Q: What does ωB97M-V//ωB97X-D3(BJ) give for the gas-phase dissociation MnCl⁻ → Mn + Cl⁻ (remark: not checked against measurements)?
A: The dissociation energy at 0 K is 1.29 eV.